PBE gives Mg2EuCs2Te4 (space group Ima2) an energy of formation of -1.13 eV per atom.